Relaxed structures from a DFT study of WCl5 adsorbed on fluorinated rutile TiO2(110), with 5.2 terminal F and 5.2 bridging F per nm²

They can include metastable forms and reference structures, such as a clean host or a free molecule. Learned potentials proposed many of the starting structures, and made any amorphous part.

A slab (Cl5F12H12O72Ti36W, net moment 1 μB), relaxed in r2SCAN+rVV10 with the first 54 atoms held:
138
Lattice="10.9719 0 0 3.3121 10.4601 0 0 0 32" pbc="T T F"
H 0.694 0.504 5
H 3.074 2.247 5
H 5.455 3.991 5
H 7.835 5.734 5
H 10.216 7.477 5
H 12.597 9.221 5
H 6.2 1.511 5.433
O 2.484 1.582 5.391
O 4.865 3.325 5.391
H 8.581 3.255 5.433
H 10.962 4.998 5.433
O 7.245 5.068 5.391
H 2.371 6.741 5.433
O 9.626 6.812 5.391
H 4.751 8.485 5.433
O 12.007 8.555 5.391
H 7.132 10.228 5.433
O 3.415 10.299 5.391
O 6.676 0.872 6.001
O 9.057 2.615 6.001
O 11.438 4.358 6.001
O 2.846 6.102 6.001
O 5.227 7.845 6.001
O 7.608 9.588 6.001
Ti 0 0 7.27
Ti 5.486 0 7.27
O 9.032 0.152 7.27
O 4.321 1.591 7.27
Ti 2.381 1.743 7.27
Ti 7.867 1.743 7.27
O 11.413 1.895 7.27
O 6.701 3.335 7.27
Ti 4.761 3.487 7.27
Ti 10.247 3.487 7.27
O 2.821 3.639 7.27
O 9.082 5.078 7.27
Ti 1.656 5.23 7.27
Ti 7.142 5.23 7.27
O 5.202 5.382 7.27
O 11.463 6.821 7.27
Ti 4.037 6.973 7.27
Ti 9.523 6.973 7.27
O 7.583 7.125 7.27
O 2.871 8.565 7.27
Ti 6.417 8.717 7.27
Ti 11.903 8.717 7.27
O 9.963 8.869 7.27
O 5.252 10.308 7.27
O 6.676 0.872 8.538
O 9.057 2.615 8.538
O 11.438 4.358 8.538
O 2.846 6.102 8.538
O 5.227 7.845 8.538
O 7.608 9.588 8.538
O 2.399 1.732 9.292
O 4.782 3.478 9.302
O 7.163 5.221 9.294
O 9.543 6.964 9.304
O 11.923 8.707 9.296
O 3.335 10.452 9.304
O 8.618 0.725 10.539
Ti 6.68 0.873 10.477
O 4.758 1.008 10.545
O 11.001 2.466 10.542
Ti 3.531 2.564 10.508
Ti 9.073 2.597 10.475
O 7.136 2.749 10.546
O 2.415 4.207 10.532
Ti 6.007 4.379 10.485
Ti 11.445 4.355 10.475
O 4.793 5.948 10.533
Ti 2.866 6.081 10.478
O 7.174 7.697 10.542
Ti 5.234 7.841 10.476
O 9.553 9.443 10.539
Ti 7.626 9.571 10.474
Ti 1.161 0.829 10.616
O 9.522 4.49 10.554
Ti 8.375 6.111 10.641
O 11.905 6.231 10.551
Ti 10.73 7.837 10.553
O 3.31 7.973 10.551
Ti 13.09 9.564 10.58
O 5.69 9.718 10.554
O 2.403 1.743 11.828
O 7.152 5.221 11.829
O 9.542 6.973 11.838
O 11.919 8.713 11.831
O 3.319 10.45 11.839
O 4.775 3.483 11.857
O 6.688 0.868 12.532
O 9.061 2.605 12.525
O 11.471 4.344 12.525
O 2.872 6.079 12.531
O 5.243 7.817 12.525
O 7.628 9.591 12.525
Ti 7.889 1.725 13.718
Ti 4.774 3.487 13.67
Ti 10.246 3.502 13.7
Ti 12.625 5.247 13.718
Ti 4.026 6.999 13.72
Ti 6.423 8.72 13.698
Ti 8.809 10.458 13.719
O 9.028 0.172 13.807
O 4.361 1.57 13.831
O 11.405 1.905 13.794
O 6.721 3.302 13.834
O 2.835 3.652 13.841
O 9.13 5.046 13.782
O 5.2 5.38 13.844
O 11.499 6.784 13.8
O 7.587 7.148 13.793
O 2.91 8.526 13.798
O 9.96 8.886 13.81
O 5.28 10.265 13.783
Ti 0.025 0.017 13.936
Ti 2.396 1.76 13.894
Ti 7.129 5.22 13.897
Ti 9.513 6.972 13.936
Ti 11.905 8.717 13.905
F 6.695 0.859 15.042
F 9.078 2.612 15.03
F 11.452 4.342 15.03
F 2.861 6.095 15.041
F 5.25 7.836 15.03
F 7.616 9.577 15.03
F 2.341 1.669 15.655
F 7.246 5.263 15.656
F 9.552 6.958 15.691
F 11.932 8.7 15.665
F 3.325 10.434 15.691
F 4.782 3.466 15.807
Cl 5.107 5.723 17.649
Cl 4.447 1.232 17.674
Cl 7.022 3.111 17.667
Cl 2.539 3.833 17.659
W 4.781 3.478 17.81
Cl 4.785 3.496 20.051

A slab (Cl5F12H12O72Ti36W, net moment 1 μB), relaxed in r2SCAN+rVV10 with the first 54 atoms held:
138
Lattice="10.9719 0 0 3.3121 10.4601 0 0 0 32" pbc="T T F"
H 0.694 0.504 5
H 3.074 2.247 5
H 5.455 3.991 5
H 7.835 5.734 5
H 10.216 7.477 5
H 12.597 9.221 5
H 6.2 1.511 5.433
O 2.484 1.582 5.391
O 4.865 3.325 5.391
H 8.581 3.255 5.433
H 10.962 4.998 5.433
O 7.245 5.068 5.391
H 2.371 6.741 5.433
O 9.626 6.812 5.391
H 4.751 8.485 5.433
O 12.007 8.555 5.391
H 7.132 10.228 5.433
O 3.415 10.299 5.391
O 6.676 0.872 6.001
O 9.057 2.615 6.001
O 11.438 4.358 6.001
O 2.846 6.102 6.001
O 5.227 7.845 6.001
O 7.608 9.588 6.001
Ti 0 0 7.27
Ti 5.486 0 7.27
O 9.032 0.152 7.27
O 4.321 1.591 7.27
Ti 2.381 1.743 7.27
Ti 7.867 1.743 7.27
O 11.413 1.895 7.27
O 6.701 3.335 7.27
Ti 4.761 3.487 7.27
Ti 10.247 3.487 7.27
O 2.821 3.639 7.27
O 9.082 5.078 7.27
Ti 1.656 5.23 7.27
Ti 7.142 5.23 7.27
O 5.202 5.382 7.27
O 11.463 6.821 7.27
Ti 4.037 6.973 7.27
Ti 9.523 6.973 7.27
O 7.583 7.125 7.27
O 2.871 8.565 7.27
Ti 6.417 8.717 7.27
Ti 11.903 8.717 7.27
O 9.963 8.869 7.27
O 5.252 10.308 7.27
O 6.676 0.872 8.538
O 9.057 2.615 8.538
O 11.438 4.358 8.538
O 2.846 6.102 8.538
O 5.227 7.845 8.538
O 7.608 9.588 8.538
O 2.398 1.731 9.292
O 4.782 3.477 9.302
O 7.163 5.221 9.294
O 9.544 6.964 9.304
O 11.923 8.707 9.296
O 3.335 10.453 9.304
O 8.619 0.725 10.538
Ti 6.68 0.872 10.477
O 4.759 1.008 10.546
O 11.001 2.466 10.543
Ti 3.53 2.563 10.509
Ti 9.073 2.597 10.475
O 7.135 2.749 10.547
O 2.415 4.207 10.531
Ti 6.006 4.377 10.486
Ti 11.445 4.354 10.476
O 4.793 5.948 10.533
Ti 2.866 6.08 10.478
O 7.174 7.697 10.541
Ti 5.233 7.841 10.476
O 9.553 9.443 10.539
Ti 7.626 9.57 10.474
Ti 1.16 0.828 10.614
O 9.522 4.491 10.554
Ti 8.373 6.11 10.641
O 11.905 6.232 10.552
Ti 10.728 7.835 10.552
O 3.31 7.973 10.551
Ti 13.088 9.563 10.581
O 5.691 9.718 10.555
O 2.403 1.744 11.829
O 7.151 5.221 11.829
O 9.542 6.974 11.838
O 11.918 8.714 11.832
O 3.319 10.451 11.839
O 4.772 3.487 11.857
O 6.688 0.868 12.531
O 9.06 2.606 12.525
O 11.471 4.345 12.524
O 2.872 6.08 12.531
O 5.242 7.817 12.524
O 7.628 9.591 12.525
Ti 5.482 0.018 13.719
Ti 7.867 1.756 13.718
Ti 4.764 3.496 13.671
Ti 10.229 3.525 13.699
Ti 12.61 5.269 13.717
Ti 4.015 7.015 13.72
Ti 6.4 8.751 13.698
O 9.029 0.172 13.814
O 4.362 1.571 13.826
O 11.406 1.906 13.798
O 6.721 3.3 13.828
O 2.836 3.651 13.847
O 9.129 5.049 13.774
O 5.199 5.381 13.848
O 11.499 6.786 13.793
O 7.586 7.145 13.798
O 2.908 8.529 13.794
O 9.959 8.886 13.815
O 5.279 10.264 13.774
Ti 10.974 0.033 13.935
Ti 2.378 1.78 13.892
Ti 7.116 5.247 13.896
Ti 9.5 6.991 13.935
Ti 11.894 8.735 13.905
F 6.694 0.859 15.041
F 9.078 2.615 15.029
F 11.449 4.346 15.028
F 2.858 6.098 15.04
F 5.248 7.839 15.029
F 7.614 9.578 15.029
F 2.352 1.65 15.651
F 7.255 5.242 15.654
F 9.561 6.945 15.689
F 11.938 8.686 15.664
F 3.34 10.424 15.69
F 4.791 3.457 15.804
Cl 2.539 3.833 17.639
Cl 5.112 5.718 17.64
Cl 4.443 1.227 17.682
Cl 7.021 3.115 17.678
W 4.779 3.473 17.809
Cl 4.766 3.494 20.049

A slab (Cl5F12H12O72Ti36W, net moment 1 μB), relaxed in r2SCAN+rVV10 with the first 54 atoms held:
138
Lattice="10.9719 0 0 3.3121 10.4601 0 0 0 32" pbc="T T F"
H 0.694 0.504 5
H 3.074 2.247 5
H 5.455 3.991 5
H 7.835 5.734 5
H 10.216 7.477 5
H 12.597 9.221 5
H 6.2 1.511 5.433
O 2.484 1.582 5.391
O 4.865 3.325 5.391
H 8.581 3.255 5.433
H 10.962 4.998 5.433
O 7.245 5.068 5.391
H 2.371 6.741 5.433
O 9.626 6.812 5.391
H 4.751 8.485 5.433
O 12.007 8.555 5.391
H 7.132 10.228 5.433
O 3.415 10.299 5.391
O 6.676 0.872 6.001
O 9.057 2.615 6.001
O 11.438 4.358 6.001
O 2.846 6.102 6.001
O 5.227 7.845 6.001
O 7.608 9.588 6.001
Ti 0 0 7.27
Ti 5.486 0 7.27
O 9.032 0.152 7.27
O 4.321 1.591 7.27
Ti 2.381 1.743 7.27
Ti 7.867 1.743 7.27
O 11.413 1.895 7.27
O 6.701 3.335 7.27
Ti 4.761 3.487 7.27
Ti 10.247 3.487 7.27
O 2.821 3.639 7.27
O 9.082 5.078 7.27
Ti 1.656 5.23 7.27
Ti 7.142 5.23 7.27
O 5.202 5.382 7.27
O 11.463 6.821 7.27
Ti 4.037 6.973 7.27
Ti 9.523 6.973 7.27
O 7.583 7.125 7.27
O 2.871 8.565 7.27
Ti 6.417 8.717 7.27
Ti 11.903 8.717 7.27
O 9.963 8.869 7.27
O 5.252 10.308 7.27
O 6.676 0.872 8.538
O 9.057 2.615 8.538
O 11.438 4.358 8.538
O 2.846 6.102 8.538
O 5.227 7.845 8.538
O 7.608 9.588 8.538
O 2.401 1.733 9.293
O 4.781 3.476 9.302
O 7.165 5.222 9.292
O 9.541 6.962 9.304
O 11.924 8.707 9.296
O 3.333 10.45 9.305
O 8.62 0.725 10.538
Ti 6.683 0.873 10.477
O 4.76 1.008 10.547
O 11.002 2.466 10.541
Ti 3.55 2.577 10.49
Ti 9.076 2.598 10.475
O 7.136 2.749 10.546
O 2.416 4.207 10.532
Ti 6.026 4.391 10.504
Ti 11.448 4.356 10.476
O 4.794 5.948 10.531
Ti 2.869 6.082 10.479
O 7.174 7.698 10.542
Ti 5.236 7.842 10.476
O 9.553 9.443 10.538
Ti 7.628 9.572 10.474
Ti 1.181 0.843 10.636
O 9.523 4.49 10.555
Ti 8.396 6.126 10.619
O 11.906 6.232 10.551
Ti 10.751 7.851 10.575
O 3.311 7.973 10.552
Ti 13.111 9.579 10.559
O 5.691 9.719 10.554
O 2.402 1.742 11.829
O 7.15 5.22 11.829
O 9.544 6.975 11.839
O 11.917 8.713 11.831
O 3.321 10.453 11.839
O 4.773 3.487 11.857
O 6.689 0.868 12.531
O 9.061 2.604 12.525
O 11.471 4.345 12.524
O 2.872 6.08 12.531
O 5.243 7.818 12.524
O 7.628 9.591 12.525
Ti 5.484 0.015 13.718
Ti 7.867 1.756 13.718
Ti 4.765 3.495 13.672
Ti 10.231 3.524 13.698
Ti 12.609 5.271 13.719
Ti 4.017 7.012 13.718
Ti 6.4 8.751 13.698
O 9.03 0.171 13.813
O 4.362 1.57 13.827
O 11.407 1.907 13.798
O 6.722 3.299 13.826
O 2.836 3.65 13.847
O 9.129 5.048 13.774
O 5.199 5.38 13.847
O 11.499 6.786 13.794
O 7.587 7.145 13.798
O 2.908 8.529 13.794
O 9.959 8.886 13.814
O 5.279 10.264 13.775
Ti 10.976 0.033 13.935
Ti 2.381 1.781 13.894
Ti 7.12 5.247 13.891
Ti 9.501 6.992 13.935
Ti 11.899 8.737 13.905
F 6.695 0.859 15.041
F 9.078 2.614 15.029
F 11.449 4.346 15.028
F 2.859 6.097 15.04
F 5.249 7.838 15.029
F 7.614 9.578 15.029
F 2.35 1.65 15.653
F 7.254 5.241 15.651
F 9.561 6.945 15.689
F 11.936 8.687 15.665
F 3.339 10.426 15.69
F 4.793 3.458 15.801
Cl 2.539 3.831 17.648
Cl 5.114 5.713 17.635
Cl 4.457 1.225 17.667
Cl 7.025 3.111 17.683
W 4.781 3.471 17.808
Cl 4.763 3.487 20.049

A slab (Cl5F12H12O72Ti36W, net moment 1 μB), relaxed in r2SCAN+rVV10 with the first 54 atoms held:
138
Lattice="10.9719 0 0 3.3121 10.4601 0 0 0 32" pbc="T T F"
H 0.694 0.504 5
H 3.074 2.247 5
H 5.455 3.991 5
H 7.835 5.734 5
H 10.216 7.477 5
H 12.597 9.221 5
H 6.2 1.511 5.433
O 2.484 1.582 5.391
O 4.865 3.325 5.391
H 8.581 3.255 5.433
H 10.962 4.998 5.433
O 7.245 5.068 5.391
H 2.371 6.741 5.433
O 9.626 6.812 5.391
H 4.751 8.485 5.433
O 12.007 8.555 5.391
H 7.132 10.228 5.433
O 3.415 10.299 5.391
O 6.676 0.872 6.001
O 9.057 2.615 6.001
O 11.438 4.358 6.001
O 2.846 6.102 6.001
O 5.227 7.845 6.001
O 7.608 9.588 6.001
Ti 0 0 7.27
Ti 5.486 0 7.27
O 9.032 0.152 7.27
O 4.321 1.591 7.27
Ti 2.381 1.743 7.27
Ti 7.867 1.743 7.27
O 11.413 1.895 7.27
O 6.701 3.335 7.27
Ti 4.761 3.487 7.27
Ti 10.247 3.487 7.27
O 2.821 3.639 7.27
O 9.082 5.078 7.27
Ti 1.656 5.23 7.27
Ti 7.142 5.23 7.27
O 5.202 5.382 7.27
O 11.463 6.821 7.27
Ti 4.037 6.973 7.27
Ti 9.523 6.973 7.27
O 7.583 7.125 7.27
O 2.871 8.565 7.27
Ti 6.417 8.717 7.27
Ti 11.903 8.717 7.27
O 9.963 8.869 7.27
O 5.252 10.308 7.27
O 6.676 0.872 8.538
O 9.057 2.615 8.538
O 11.438 4.358 8.538
O 2.846 6.102 8.538
O 5.227 7.845 8.538
O 7.608 9.588 8.538
O 2.404 1.734 9.287
O 4.784 3.478 9.287
O 7.165 5.221 9.287
O 9.546 6.965 9.287
O 11.926 8.708 9.288
O 3.335 10.451 9.288
O 8.619 0.723 10.533
Ti 6.682 0.855 10.483
O 4.76 0.999 10.547
O 11 2.467 10.533
Ti 9.062 2.599 10.486
O 7.141 2.743 10.546
O 2.408 4.21 10.534
Ti 11.442 4.342 10.486
O 9.521 4.486 10.547
O 4.789 5.954 10.533
Ti 2.851 6.085 10.486
O 11.902 6.23 10.546
O 7.17 7.697 10.534
Ti 5.231 7.828 10.483
O 3.31 7.973 10.546
O 9.55 9.44 10.533
Ti 7.613 9.571 10.482
O 5.691 9.716 10.547
Ti 1.163 0.829 10.57
Ti 3.544 2.573 10.573
Ti 5.922 4.315 10.576
Ti 8.3 6.057 10.574
Ti 10.682 7.801 10.57
Ti 13.065 9.546 10.573
O 2.394 1.739 11.828
O 4.775 3.482 11.828
O 7.154 5.228 11.829
O 9.536 6.97 11.829
O 11.917 8.714 11.83
O 3.326 10.456 11.829
O 6.694 0.86 12.522
O 9.074 2.603 12.523
O 11.454 4.347 12.523
O 2.863 6.09 12.523
O 5.242 7.833 12.522
O 7.625 9.575 12.523
Ti 5.457 0.057 13.696
Ti 7.839 1.799 13.709
Ti 10.215 3.542 13.709
Ti 12.598 5.279 13.707
Ti 4.002 7.023 13.711
Ti 6.385 8.762 13.696
O 9.027 0.169 13.807
O 4.355 1.555 13.777
O 11.409 1.912 13.807
O 6.737 3.301 13.778
O 2.819 3.658 13.805
O 9.115 5.041 13.774
O 5.198 5.399 13.81
O 11.498 6.787 13.776
O 7.579 7.145 13.811
O 2.909 8.53 13.777
O 9.96 8.886 13.818
O 5.288 10.273 13.787
Ti 10.947 0.044 13.89
Ti 2.356 1.784 13.892
Ti 4.738 3.528 13.902
Ti 7.118 5.272 13.903
Ti 9.502 7.014 13.891
Ti 11.881 8.756 13.89
F 6.684 0.872 15.022
F 9.069 2.609 15.024
F 11.449 4.354 15.023
F 2.857 6.098 15.025
F 5.242 7.835 15.023
F 7.62 9.585 15.031
F 2.428 1.717 15.655
F 4.805 3.437 15.66
F 7.185 5.185 15.66
F 9.565 6.909 15.653
F 11.956 8.671 15.656
F 3.345 10.417 15.657
Cl 9.647 9.396 17.514
Cl 5.628 9.742 17.556
Cl 7.45 7.272 18.375
Cl 4.528 1.376 18.457
W 7.645 9.553 18.46
Cl 7.665 9.512 20.684

A slab (Cl5F12H12O72Ti36W, net moment 1 μB), relaxed in r2SCAN+rVV10 with the first 54 atoms held:
138
Lattice="10.9719 0 0 3.3121 10.4601 0 0 0 32" pbc="T T F"
H 0.694 0.504 5
H 3.074 2.247 5
H 5.455 3.991 5
H 7.835 5.734 5
H 10.216 7.477 5
H 12.597 9.221 5
H 6.2 1.511 5.433
O 2.484 1.582 5.391
O 4.865 3.325 5.391
H 8.581 3.255 5.433
H 10.962 4.998 5.433
O 7.245 5.068 5.391
H 2.371 6.741 5.433
O 9.626 6.812 5.391
H 4.751 8.485 5.433
O 12.007 8.555 5.391
H 7.132 10.228 5.433
O 3.415 10.299 5.391
O 6.676 0.872 6.001
O 9.057 2.615 6.001
O 11.438 4.358 6.001
O 2.846 6.102 6.001
O 5.227 7.845 6.001
O 7.608 9.588 6.001
Ti 0 0 7.27
Ti 5.486 0 7.27
O 9.032 0.152 7.27
O 4.321 1.591 7.27
Ti 2.381 1.743 7.27
Ti 7.867 1.743 7.27
O 11.413 1.895 7.27
O 6.701 3.335 7.27
Ti 4.761 3.487 7.27
Ti 10.247 3.487 7.27
O 2.821 3.639 7.27
O 9.082 5.078 7.27
Ti 1.656 5.23 7.27
Ti 7.142 5.23 7.27
O 5.202 5.382 7.27
O 11.463 6.821 7.27
Ti 4.037 6.973 7.27
Ti 9.523 6.973 7.27
O 7.583 7.125 7.27
O 2.871 8.565 7.27
Ti 6.417 8.717 7.27
Ti 11.903 8.717 7.27
O 9.963 8.869 7.27
O 5.252 10.308 7.27
O 6.676 0.872 8.538
O 9.057 2.615 8.538
O 11.438 4.358 8.538
O 2.846 6.102 8.538
O 5.227 7.845 8.538
O 7.608 9.588 8.538
O 2.398 1.736 9.308
O 4.783 3.479 9.3
O 7.158 5.221 9.305
O 9.542 6.964 9.292
O 11.925 8.712 9.302
O 3.333 10.451 9.292
O 8.619 0.723 10.543
Ti 1.168 0.835 10.488
Ti 6.693 0.856 10.477
O 4.755 1.008 10.54
O 11.008 2.464 10.536
Ti 3.645 2.648 10.516
Ti 9.065 2.615 10.475
O 2.412 4.203 10.533
Ti 11.459 4.339 10.477
O 9.525 4.489 10.549
O 4.793 5.954 10.543
Ti 2.853 6.099 10.474
O 11.903 6.23 10.547
O 7.173 7.702 10.54
Ti 5.246 7.83 10.475
O 9.55 9.443 10.539
Ti 7.612 9.593 10.478
O 5.689 9.725 10.543
O 7.142 2.749 10.555
Ti 6.003 4.376 10.631
Ti 8.363 6.104 10.555
Ti 10.722 7.831 10.569
O 3.308 7.975 10.553
Ti 13.075 9.555 10.621
O 0.017 0.002 11.825
O 4.767 3.476 11.842
O 7.168 5.228 11.836
O 9.542 6.968 11.824
O 11.914 8.703 11.833
O 2.406 1.728 11.872
O 6.665 0.87 12.526
O 9.088 2.602 12.524
O 11.469 4.336 12.531
O 2.861 6.063 12.524
O 5.244 7.849 12.517
O 7.616 9.602 12.53
Ti 2.411 1.712 13.684
Ti 7.921 1.677 13.698
Ti 10.281 3.454 13.715
Ti 1.69 5.194 13.725
Ti 4.086 6.916 13.691
Ti 6.479 8.648 13.707
Ti 8.85 10.402 13.724
O 9.005 0.159 13.753
O 11.434 1.915 13.832
O 6.734 3.309 13.807
O 9.129 5.041 13.789
O 5.213 5.407 13.771
O 11.503 6.785 13.805
O 7.588 7.151 13.768
O 2.901 8.524 13.785
O 9.961 8.888 13.791
O 5.282 10.284 13.845
O 4.34 1.568 13.879
Ti 4.793 3.436 13.942
O 2.81 3.631 13.859
Ti 7.179 5.172 13.911
Ti 9.566 6.935 13.897
Ti 11.959 8.679 13.933
Ti 3.375 10.421 13.863
F 6.703 0.862 15.031
F 9.068 2.596 15.025
F 11.445 4.355 15.042
F 2.871 6.102 15.025
F 5.246 7.822 15.017
F 7.622 9.563 15.036
F 14.144 10.444 15.617
F 7.222 5.308 15.662
F 9.525 6.987 15.655
F 11.901 8.725 15.686
F 2.349 1.607 15.896
Cl 4.844 3.653 16.136
Cl 5.075 9.637 17.585
Cl 11.047 1.991 17.71
Cl 4.478 0.885 17.784
W 2.251 1.359 17.874
F 2.672 3.161 17.946
Cl 2.188 1.248 20.114
